* HfPtS2Se2 in Pm, sheet, 1 layer: r2SCAN (remark: doubtful) ionization energy 6.0 eV
* Ge$_{3}$Si (0 1 0) in Imm2, no. 44, hydrogen-terminated film, 6.5 Å thick: HSE06@PBE ionization energy 4.8 eV